Simulation summary

| compound | case | method | remark | energy difference from the polar Pca2_1 film, E − E_film(Pca2_1) [meV per formula unit] |
|---|---|---|---|---|
| tetragonal HfO₂ (P42/nmc) | in-plane cell vectors of the polar phase's (011) plane scaled by -3% biaxial strain, own orientation of lowest energy | r²SCAN | the same calculation in r2SCAN+rVV10 missed its lab check; the tetragonal cell is distorted, and is tetragonal only on average | -56.8 |